Calculated properties

## wurtzite GaN [P63mc], As on N's site next to Mn on Ga's site, charge +2, spin 1, about C3v symmetry, nucleus: Ga with 4 N at 1.93 to 2.03 Å, 3.26 Å from the atom with the most spin, mean of 6 alike
DD-PBE0 on HSE06 geometries results
⁶⁹Ga quadrupolar coupling constant C_Q: 26.8 MHz
local spin population from Voronoi analysis: 0.006 electrons